Simulation summary

Calculations on the mean line of the regular In atoms inside the amorphous In3GaZn2O8 in a stack of amorphous HfO2 on amorphous In3GaZn2O8 with HSE06 ΔSCF (remark: one small model of the interface) yield an In 3d binding-energy shift from gaseous InCl3, with the solid referenced to the VBM of amorphous In3GaZn2O8 and the gas to the vacuum level of -11.03 eV.